CeRhSb [Pnma] by r2SCAN (remark: metallic, and in good metals electrons carry most of the heat) -> B/G 2.59, longitudinal sound velocity 4.10 km/s, speed of sound (transverse waves) 2.07 km/s, mean acoustic wave velocity 2.32 km/s, θ$_{D}$ 245 K, minimum lattice thermal conductivity 0.57 W m-1 K-1
Ca$_{2}$SBr$_{2}$ [R$\bar{3}$m] by r²SCAN+rVV10 -> average atomic basin volume of calcium from Bader analysis 13.4 Å^3, average atomic basin volume of sulfur from Bader analysis 33.6 Å^3, average atomic basin volume of bromine from Bader analysis 39.7 Å^3
Sr$_{2}$Rh$_{2}$Zn$_{15}$ [R$\bar{3}$m] by r2SCAN -> imaginary part of the interband dielectric function at 3 eV 11, imaginary part of the interband dielectric function at 5 eV 5.4
Ca$_{2}$MgAs$_{2}$ [Cmc2$_{1}$] by r²SCAN+rVV10 -> second-order elastic constant C$_{11}$ 115 GPa, second-order elastic constant C$_{12}$ 32.4 GPa, second-order elastic constant C$_{13}$ 30.6 GPa, second-order elastic constant C$_{22}$ 87.9 GPa, second-order elastic constant C$_{23}$ 32.2 GPa, second-order elastic constant C$_{33}$ 57.9 GPa
ZrFeP [P4/nmm] by r2SCAN -> reflectance (λ = 450 nm) 50 %, reflectance (λ = 550 nm) 50 %, reflectance (λ = 633 nm) 56 %, reflectance (λ = 650 nm) 57 %
La$_{3}$AgGeS$_{7}$ [P6$_{3}$] by r2SCAN -> principal EFG component V$_{zz}$ at the Ge site -2.54 ×10²¹ V/m², EFG asymmetry parameter η at the Ge site 0.00, magnitude of the Ge quadrupole coupling constant 12.1 MHz, max. NQR freq. (Ge) 2.01 MHz
SrZr$_{2}$F$_{10}$ [C2/c] by r2SCAN -> second-order elastic constant C$_{46}$ -5.1 GPa
Hf$_{4}$CO [P2$_{1}$/c] by r2SCAN -> average atomic basin volume of hafnium from Bader analysis 17.5 Å^3, average atomic basin volume of carbon from Bader analysis 14.1 Å^3, average atomic basin volume of oxygen from Bader analysis 10.2 Å^3
ScTaFe$_{4}$ [F$\bar{4}$3m] by r2SCAN -> colour parameter L* 82, a* (CIELAB colour) 0.00, b* (CIELAB color) 4, C* 4
C$_{6}$H$_{18}$FeHgN$_{4}$S$_{5}$Sb$_{2}$ [P$\bar{1}$] by r²SCAN+rVV10 -> pressure coefficient of the band gap dE_g/dP -1.8 meV/GPa, calculated volume deformation potential of the band gap a$_{V}$ 0.03 eV, calculated direct band gap deformation potential ∂E$_{g}$,dir/∂ln V 0.01 eV, volume dependence of the magnetic moment, ∂ln m/∂ln V 0.01, bulk modulus (K) 18.3 GPa
Mn$_{4}$SnTe$_{8}$ [R$\bar{3}$m] by r²SCAN+rVV10 -> shear modulus of elasticity 16.6 GPa, Young modulus 41.8 GPa, Poisson's ratio 0.26, calculated density 5.97 g/cm3, bulk modulus (K) 28.3 GPa, A^U 1.1
CaMnO$_{2}$ [P2$_{1}$/m] by r²SCAN+U -> electron effective mass at 14° from c* 0.38 m0, electron effective mass along b 0.39 m0, effective electron mass at 14° to the a direction 0.42 m0
MnAu$_{3}$Te$_{4}$ [P$\bar{4}$3m] by r²SCAN+rVV10 -> plasma frequency 3.44 eV, v$_{F}$,rms 5.54 ×10⁵ m/s, product of resistivity and mean free path 24.9 ×10⁻¹⁶ Ω m²
GaGeBr [Cmcm] by r²SCAN+rVV10 -> effective electron mass in the a direction 0.063 m0, effective mass of electrons along the crystallographic c axis 0.17 m0, electron effective mass along b 0.36 m0
Ba$_{2}$YbReO$_{6}$ [Fm$\bar{3}$m] by r2SCAN -> Ba 5p orbital occupancy per atom 5.9, Ba 5p-band center vs. E$_{F}$ (occupied states) -13.18 eV, Yb 5d orbital occupancy per atom 1.2, Yb 5d-band center vs. E$_{F}$ (occupied states) -4.68 eV, Yb 4f orbital occupancy per atom 13.3, Yb 4f-band center vs. E$_{F}$ (occupied states) -1.20 eV
NbNi$_{4}$Al [C2/m] by r2SCAN -> principal EFG component V$_{zz}$ at the Nb site 1.49 ×10²¹ V/m², EFG asymmetry parameter η at the Nb site 0.67, magnitude of the Nb quadrupole coupling constant 11.5 MHz, max. NQR freq. (Nb) 1.84 MHz, principal EFG component V$_{zz}$ at the Al site -0.52 ×10²¹ V/m², EFG asymmetry parameter η at the Al site 0.61
Ba$_{2}$HOBr [P3m1] by HSE06 -> calculated min. direct gap 4.71 eV, calculated band gap including spin-orbit coupling 4.65 eV
Sc$_{3}$Mg$_{2}$Zr [P4/mmm] by r2SCAN -> magnetic moment per atom 0.00 μB/atom
CaCrGe$_{2}$O$_{6}$ [P2$_{1}$/c] by r²SCAN+U -> magnitude of the Cr quadrupole coupling constant 9.65 MHz, max. NQR freq. (Cr) 4.85 MHz
CuMg$_{4}$O$_{5}$ [C2/m] by HSE06 -> calculated energy gap 3.63 eV
Ti$_{2}$RhCu [I4/mmm] by r2SCAN -> Ti 3d partial density of states at the Fermi level per eV per Ti atom 1.18, Rh 4d partial density of states at the Fermi level per eV per Rh atom 0.34, Cu 3d partial density of states at the Fermi level per eV per Cu atom 0.20
C$_{13}$H$_{10}$CrO$_{5}$ [P$\bar{1}$] by r²SCAN+rVV10 -> m$_{e}$* 20.00 m0
C$_{7}$H$_{9}$N$_{3}$O [P2$_{1}$/c] by r²SCAN+rVV10 shifted to the HSE06 gap -> direct absorption onset at α = 1 μm⁻¹ 3.88 eV, calculated onset–gap separation (E$_{onset}$ − E$_{gap}$) 0.19 eV, direct absorption onset at α = 10 μm⁻¹ 3.89 eV, coefficient of direct absorption for 589 nm light 0.00 per μm, maximum theoretical PV efficiency for a 0.5-micrometer-thick absorber (direct absorption only) 0.1 %
Sr4IrSn [C2/c], 193Ir Mössbauer spectrum by r2SCAN -> Ir IS vs. Ir metal 1.61 mm/s
MgAlF$_{5}$ [C2/c] by r2SCAN -> m$_{e}$* 0.55 m0
Ca$_{3}$NS [C2/c] by r²SCAN shifted to the HSE06 gap -> zero-frequency electronic refractive index 2.59, electronic contribution to the dielectric constant 6.72, 589 nm refractive index 2.48, zero-frequency electronic birefringence Δn(0) 0.163, birefringence (λ = 589 nm) 0.551, direct absorption onset at α = 1 μm⁻¹ 1.08 eV
SrCu2GeSe4 [Pmn21] by r²SCAN+rVV10 -> m$_{e}$* 0.18 m0
Fr$_{2}$LiInAs$_{2}$ [Ibam] by r²SCAN+rVV10 -> energy above hull (E$_{hull}$) 0.0 meV per atom, calculated density 6.23 g/cm3, formation energy with SOC -0.684 eV per atom
Sr3Nb2VO9 [P-3m1] by r²SCAN+U -> m$_{e}$* 0.71 m0
CuCd$_{2}$F$_{8}$ [C2/m] by r2SCAN -> principal EFG component V$_{zz}$ at the Cu site 6.81 ×10²¹ V/m², EFG asymmetry parameter η at the Cu site 0.15, magnitude of the Cu quadrupole coupling constant 36.2 MHz, max. NQR freq. (Cu) 18.2 MHz, principal EFG component V$_{zz}$ at the Cd site 4.43 ×10²¹ V/m², EFG asymmetry parameter η at the Cd site 0.12
NiCr3(PO4)6 [P1] by r²SCAN+U -> local magnetic moment on Ni 1.00 μ_B
Fr2BrCl7 [I4/mmm] by r²SCAN+rVV10 -> mean Bader effective charge Q$_{B}$ of Fr 0.90 e, mean Bader effective charge Q$_{B}$ of Br 0.67 e, mean Bader effective charge Q$_{B}$ of Cl -0.35 e